Calculated properties

## K2AcAlSe4 (P2/m)
DSH results
calculated band gap: 2.11 eV

## Ge2IBr3 (P-3m1)
rVV10 results
bulk modulus: 20 GPa

## Hf2Mo (P4/mmm)
HSE results
calculated band gap: 0.00 eV

## Mg3HgSe4 (P-43m)
PET-MAD-S 1.6 (machine-learned potential) results
lowest optical phonon at the zone centre (negative if imaginary): 43.13 cm⁻¹
mean lattice thermal conductivity at 300 K: 3.639 W/(m K)
mean lattice thermal conductivity at 300 K with a single isotope of each element: 3.750 W/(m K)

## K2CoO2F (P-3m1)
GGA-PBEsol results
calculated smallest direct gap: 1.114 eV

## Ag2BiGaS4 (I-4)
EV93 results
electron effective mass: 0.76 m_e

## CdZn2SSe2 (Cm)
GGA-PBEsol results
formation energy: -0.67 eV/atom

## BaZnCdO3 (Imm2)
r²SCAN+D3(BJ)-ATM results
volume: 14.6 Å³/atom

## TaWRu (Amm2)
HSE results
formation energy: -0.12 eV/atom

## Ca3InN (Pm-3m)
vdW-DF3-opt1 results
remark: without LO-TO splitting
highest zone-center phonon: 284 cm-1

## InNbF6 (Fm-3m)
SevenNet-0 (machine-learned potential) results
formation energy: -2.70 eV/atom

## TiAlNb2O8 (C222)
MACE-MPA-0 (machine-learned potential) results
transverse speed of sound in a polycrystal: 3.383 km/s
elastic Debye temperature: 490.7 K

## ScIn2N3 (P3m1), +2% (0001) biaxial strain
WC results
calculated smallest direct gap: 0.608 eV

## LuRhF6 (R-3)
r²SCAN results
mean distance to the nearest neighbour: 1.997 Å
mean distance from the Lu site to its 6 nearest neighbours: 2.135 Å

## Rb2KAt3 (P-3m1)
DD-r²SCANH results
calculated smallest direct gap: 5.363 eV

## Ca2MgTeO6 (C2/m)
GGA-PBEsol results
volume: 11.7 Å³/atom

## ScNb2Zn (P4/mmm)
GGA-PBEsol results
calculated band gap: 0.00 eV

## CsNa2SbS4 (I-42m)
PET-OMat-S (machine-learned potential) results
volume: 31.1 Å³/atom

## In2CO (I-42d)
HSE results
density: 6.566 g/cm³
mean distance to the nearest neighbour: 2.176 Å
lattice constant a: 5.002 Å
lattice constant c: 10.42 Å
mean distance from the In site to its 4 nearest neighbours: 2.197 Å

## InGa2Al2P5 (I-4m2)
r²SCAN+D3(BJ)-ATM+SOC results
volume: 21.2 Å³/atom

## Rb6Cl2I3Br (C2)
rev-vdW-DF2 results
electron effective mass: 0.36 m_e

## Sc2Co3Ga (R-3m), -0.5% uniaxial strain along [1-100]
r²SCAN results
remark: without LO-TO splitting
highest zone-center phonon: 342 cm-1

## MgCd3Te4 (P-43m)
HISS results
volume: 34.4 Å³/atom

## post-perovskite MgGeO3, +1% biaxial strain parallel to (100), zero out-of-plane strain
TPSS results
energy relative to the unstrained cell: 2.257 meV/atom
mean in-plane stress, positive in tension: 4.285 GPa

## Ge3Si2C (I-4m2)
BEEF-vdW results
elastic constant C33: 158.4 GPa
elastic constant C44: 76.22 GPa
Poisson's ratio (Hill average): 0.201
Vickers hardness (empirical estimate): 9.705 GPa
longitudinal speed of sound in a polycrystal: 6.362 km/s
transverse speed of sound in a polycrystal: 3.892 km/s

## CaMgPt2Al (I-4m2)
r²SCAN+SOC results
remark: doubtful: it includes the strain energy of another functional's geometry
formation energy: -0.95 eV/atom

## KNaSbH (P3m1)
DFT-LDA results
hole mass (harmonic mean over directions): 0.645 m_e

## TaSn3S5Se3 (Pm)
optB88-vdW results
volume: 24.9 Å³/atom

## MoCl6 (P-31m)
HSE06+D3 results
calculated smallest direct gap: 2.104 eV

## SrIn2SnO6 (R3)
GGA-PBEsol results
shear modulus (Hill average): 53.50 GPa
Young's modulus (Hill average): 142.4 GPa
elastic constant C11: 238.8 GPa
elastic constant C12: 129.4 GPa
elastic constant C13: 90.32 GPa
elastic constant C33: 187.4 GPa

## Y2CoNiIn4 (Amm2)
GGA-PBEsol results
formation energy: -0.43 eV/atom

## Pt2CuAl (P4/mmm)
HSEsol results
density of states within about 0.2 eV of the Fermi level: 0.163 states/eV per atom
mean Fermi velocity: 6.778 10⁵ m/s